{"compound": "wurtzite GaN", "space_group": "P63mc", "system": "Rh on Ga's site, charge +1, spin 1/2, about C1 symmetry, nucleus: N with 3 Ga at 1.94 to 1.98 Å and 1 Rh at 2.00 Å, 2.0 Å from the atom with the most spin", "method": "r2SCAN on HSE06 geometries", "remark": "in a test radical the isotropic part was over 25% off the all-electron value", "isotropic ¹⁴N hfcc [MHz]": 26.4, "dipolar hyperfine coupling T of ¹⁴N (A∥ = A_iso + 2T) [MHz]": 8.88}
{"compound": "wurtzite aluminum nitride", "system": "Ge_Al-Zr_Al pair, charge -1, spin 1/2, about Cs symmetry, nucleus: N with 3 Al at 1.86 to 1.90 Å and 1 Ge at 2.00 Å, 2.95 Å from the atom with the most spin", "method": "r2SCAN on HSE06 geometries", "remark": "in a test radical the isotropic part was over 25% off the all-electron value", "isotropic ¹⁴N hfcc [MHz]": 3.37, "dipolar hyperfine coupling T of ¹⁴N (A∥ = A_iso + 2T) [MHz]": 0.92}
{"compound": "BN", "space_group": "F-43m", "system": "Fe on B's site, charge 0, spin 5/2, about Td symmetry, nucleus: N with 4 B at 1.54 to 1.57 Å, 3.98 Å from the atom with the most spin, mean of 12 alike", "method": "HSE06", "isotropic ¹⁴N hfcc [MHz]": 0.80, "dipolar hyperfine coupling T of ¹⁴N (A∥ = A_iso + 2T) [MHz]": 0.21, "C_Q(¹⁴N) [MHz]": -0.34, "η": 0.10, "integrated spin magnetization in the atom's Voronoi volume [electrons]": 0.011, "atomic s spin population ρ_s (PAW sphere) [electrons]": 0.001}